* SiO2(101) (α-cristobalite, 4.9 single silanols/nm²), band of the O-H stretch of hydrogen-bonded OH bonded to Si (the higher in wavenumber of 2 such; one mode per cell) at the reacting site before the step In-O-H* + HfCl4 → In-O-HfCl3* + HCl (earlier: InMe3 binds at O-H and loses Me as CH4, then H2O replaces the grafted group's Me with OH, releasing CH4 (twice)), cell area 1.6 nm²: PBEsol average length of the stretching bonds 1.011 Å
* β-Si3N4(0001) functionalized with NH2 at 6.0/nm² and NH at 6.0/nm², band of the Hf-N stretch of NH bonded to Hf and N (mixed with the rock of NH2 bonded to Hf and Si; one mode per cell) at the reacting site after the step N-HfCl3* + N2H4 → N-HfCl2(NHNH2)* + HCl (earlier: HfCl4 binds at N-H and loses Cl as HCl), cell area 1.5 nm²: PBEsol (remark: the product may have lower forms) average length of the stretching bonds 2.143 Å
* amorphous InGaZnO4 with 6.9 OH/nm², band of the O-H stretch of weakly hydrogen-bonded OH bonded to Ga and In (one mode per cell) at the reacting site after the step O-H* + O-SiMe2(NMe2)* → (O)2SiMe2* + HNMe2 (earlier: SiMe2(NMe2)2 binds at O-H and loses NMe2 as HNMe2), cell area 1.2 nm²: rev-vdW-DF2 (remark: one small patch, and a learned potential made the glass; the product may have lower forms) average length of the stretching bonds 0.979 Å
* amorphous HfO2 with 6.7 OH per nm², band of the O-H stretch of hydrogen-bonded OH bonded to two Hf (one mode per cell) at the reacting site before the step O-H* + O-HfCl3* → (O)2HfCl2* + HCl (earlier: HfCl4 binds at O-H and loses Cl as HCl), 1.2 nm² cell: r2SCAN+rVV10 (remark: one small patch, and a learned potential made the glass) average length of the stretching bonds 1.028 Å, longitudinal interatomic force constant (Cartesian IFC) of the bond 22.9 eV/Å², hydrogen-bonded H···O separation 1.45 Å
* Si(100)-(2×1), with one NH2 and one H on each dimer, and every NH2 on the same side of the row, band of the antisymmetric N-H stretch of NH2 bonded to Hf and Si (one mode per cell) at the reacting site after the step N-H* + Hf(NEtMe)4 → N-Hf(NEtMe)3* + HNEtMe, 1.2 nm² cell: PBEsol (remark: the product may have lower forms) average length of the stretching bonds 1.031 Å
* bare Mo(110), band of the antisymmetric W-F stretch of F bonded to Mo and W (2 modes per cell) at the reacting site after the step WF6 → WF5* + F*, 1.1 nm² cell: rev-vdW-DF2 (remark: the product may have lower forms) average length of the stretching bonds 1.992 Å